Simulation summary

rhombohedral Hf3SSe5 (R3), (0001) plane strained biaxially by +0.5% by LDA => hole mass (harmonic mean over directions) 0.541 m_e
Pb5SeTe4 (R-3m), -1.5% uniaxial strain along [11-20] by MACE-MPA-0 (machine-learned potential) => energy relative to the unstrained cell 1.012 meV/atom, uniaxial stress, positive in tension -0.627 GPa